DFT results

α-B by Boltzmann equation in r2SCAN => relative coherence contribution to the lattice thermal conductivity at 300 K (BTE, r2SCAN) 0.33 %, ratio of κL in the most conductive direction to that in the least conductive at 300 K (Boltzmann transport, r²SCAN) 1.94, lattice contribution to the thermal conductivity along the least conducting axis at 300 K, calculated by solving the BTE with the r²SCAN functional 88.76 W m-1 K-1, mean phonon Γ/ω at 300 K (r2SCAN BTE) 0.22 %, isotropic average of the lattice thermal conductivity at 300 K at the r2SCAN level 116.5 W m-1 K-1; vs measured: B (phase not stated): thermal conductivity = 27.6 W/(m K) (300 K)
CsO3P (space group No. 14) by Boltzmann equation in r2SCAN+rVV10 => relative coherence contribution to the lattice thermal conductivity at 300 K (BTE, r2SCAN) 9.46 %, ratio of κL in the most conductive direction to that in the least conductive at 300 K (Boltzmann transport, r²SCAN) 4.03, lattice contribution to the thermal conductivity along the least conducting axis at 300 K, calculated by solving the BTE with the r²SCAN functional 0.88 W m-1 K-1, mean phonon Γ/ω at 300 K (r2SCAN BTE) 3.82 %, direction-averaged lattice contribution to the thermal conductivity at 300 K from Boltzmann transport theory at the r2SCAN level 1.92 W m-1 K-1
Ca2O3Zn (space group No. 36) by Boltzmann equation in r2SCAN => relative coherence contribution to the lattice thermal conductivity at 300 K (BTE, r2SCAN) 3.17 %, ratio of κL in the most conductive direction to that in the least conductive at 300 K (Boltzmann transport, r²SCAN) 2.27, smallest principal value of the lattice thermal conductivity tensor at 300 K calculated with the r²SCAN functional 7.80 W m-1 K-1, mean phonon Γ/ω at 300 K (r2SCAN BTE) 2.07 %, direction-averaged lattice contribution to the thermal conductivity at 300 K from Boltzmann transport theory at the r2SCAN level 11.48 W m-1 K-1
tetragonal LaO4V by Boltzmann equation in r2SCAN => relative coherence contribution to the lattice thermal conductivity at 300 K (BTE, r2SCAN) 3.58 %, ratio of κL in the most conductive direction to that in the least conductive at 300 K (Boltzmann transport, r²SCAN) 1.40, lattice contribution to the thermal conductivity along the least conducting axis at 300 K, calculated by solving the BTE with the r²SCAN functional 7.13 W m-1 K-1, mean phonon Γ/ω at 300 K (r2SCAN BTE) 1.84 %, direction-averaged lattice contribution to the thermal conductivity at 300 K from Boltzmann transport theory at the r2SCAN level 8.07 W m-1 K-1
BeCu2SnTe4 (space group No. 82) by Boltzmann equation in r2SCAN+rVV10 => relative coherence contribution to the lattice thermal conductivity at 300 K (BTE, r2SCAN) 0.58 %, κL,max/κL,min (r2SCAN+vdW, 300 K) 1.17, κ_lat along the lowest-conductivity axis (T = 300 K, r2SCAN+rVV10) 8.34 W m-1 K-1, r2SCAN+vdW average phonon linewidth-to-frequency ratio at 300 K 1.0 %, direction-averaged lattice contribution to the thermal conductivity at 300 K from Boltzmann transport theory at the r2SCAN level 9.31 W m-1 K-1
Zn2SnS4 (space group I-42m) by Boltzmann equation in r2SCAN => relative coherence contribution to the lattice thermal conductivity at 300 K (BTE, r2SCAN) 0.67 %, ratio of κL in the most conductive direction to that in the least conductive at 300 K (Boltzmann transport, r²SCAN) 1.55, smallest principal value of the lattice thermal conductivity tensor at 300 K calculated with the r²SCAN functional 8.50 W m-1 K-1, mean phonon Γ/ω at 300 K (r2SCAN BTE) 1.16 %, direction-averaged lattice contribution to the thermal conductivity at 300 K from Boltzmann transport theory at the r2SCAN level 10.00 W m-1 K-1
MoO6Y2 (space group No. 15) by Boltzmann equation in r2SCAN => relative coherence contribution to the lattice thermal conductivity at 300 K (BTE, r2SCAN) 20.98 %, ratio of κL in the most conductive direction to that in the least conductive at 300 K (Boltzmann transport, r²SCAN) 1.46, lattice contribution to the thermal conductivity along the least conducting axis at 300 K, calculated by solving the BTE with the r²SCAN functional 2.54 W m-1 K-1, mean phonon Γ/ω at 300 K (r2SCAN BTE) 2.37 %, isotropic average of the lattice thermal conductivity at 300 K at the r2SCAN level 3.02 W m-1 K-1
GaS6Y3 (space group No. 36) by Boltzmann equation in r2SCAN+rVV10 => relative coherence contribution to the lattice thermal conductivity at 300 K (BTE, r2SCAN) 6.12 %, ratio of κL in the most conductive direction to that in the least conductive at 300 K (Boltzmann transport, r²SCAN) 1.40, lattice contribution to the thermal conductivity along the least conducting axis at 300 K, calculated by solving the BTE with the r²SCAN functional 3.24 W m-1 K-1, mean phonon Γ/ω at 300 K (r2SCAN BTE) 1.39 %, mean phonon thermal conductivity κph at 300 K calculated using r2SCAN with van der Waals corrections 4.07 W m-1 K-1